Q: What does r2SCAN+rVV10 give for a substrate-free ZrO₂ film with a thickness of 8 cation layers, cut parallel to the (110) plane of the polar Pca21 crystal (polar axis c, with 1 × (3 O replaced by 2 N) on each face per 37 Å² cell) (remark: not checked against measurements)?
A: The surface stress perpendicular to the 5.08 Å cell edge (tensile positive) is 2.98 N/m.